Computed values

compound; space group; system; theory; remark; result; expt.
MgCuO2; R-3m; -; PBEsol; -; "average DOS within approximately ±0.2 eV of the Fermi level 0.774 states/eV per atom; average Fermi velocity 1.363 10⁵ m/s; DOS spin polarization near EF -99.66 %; highest spin magnetic moment among all atomic sites 0.597 μ_B"; -
Ti3SiO8; C2/m; -0.8% biaxial strain in the (001) plane; rigid-ion Morse (force field); -; volume 9.8 Å3/atom; -
La4Mn3FeSi4; Pmm2; -; PW91; -; total magnetic moment per atom 0.44 μB/atom; -
PbSi7; R3m; -; PBE; -; average DOS within approximately ±0.2 eV of the Fermi level 0.144 states/eV per atom; -
CoV2S2Se2; Cm; -; PET-OMat-S (machine-learned potential); without LO-TO splitting; top zone-centre optical mode 408 cm-1; -
WTi3O8; Cmmm; -; PBEsol; doubtful; "average DOS within approximately ±0.4 eV of the Fermi level 0.505 states/eV per atom; DOS spin polarization near EF 4.69 %"; -
ordered Mg0.5Zn0.5O; P3m1; -; rSCAN; -; calculated VBM–CBM gap 2.32 eV; Mg0.5Zn0.5O (alloy): band gap 4.5 eV (film, metastable solid solution)
RhAuPb4; I422; -; PBE; without LO-TO splitting; top zone-centre optical mode 127 cm-1; -